Simulation summary

Compound & Space group & Case & Theory & Remark & Result \\
\hline
AlN & P63mc & H on N's site at the threading screw (c-type) dislocation, Burgers vector [0001], line along [0001], lowest core structure found, one defect per 10.0 Å of line & r²SCAN & not checked against measurements & charge transition level ε(+2/+1) at the dislocation core, relative to the bulk VBM 1.73 eV; charge transition level ε(+1/0) at the dislocation core, relative to the bulk VBM 1.90 eV; charge transition level ε(0/-1) at the dislocation core, relative to the bulk VBM 3.23 eV; (+2/0) transition level above the bulk valence band maximum for the defect in bulk material 2.60 eV; (0/-1) transition level above the bulk valence band maximum for the defect in bulk material 4.14 eV; (-1/-2) transition level above the bulk valence band maximum for the defect in bulk material 4.74 eV \\
gallium arsenide (GaAs) & No. 216 & interstitial Li at the As core of the 30° Shockley partial, Burgers vector 1/6⟨112⟩, line along ⟨110⟩, glide plane (111), core structure: glide set, with its core atoms paired along the line, one defect per 16.0 Å of line & r²SCAN & not checked against measurements; includes the potential of a charged line, which depends on the cell & charge transition level ε(+1/-1) at the dislocation core, relative to the bulk VBM 0.16 eV \\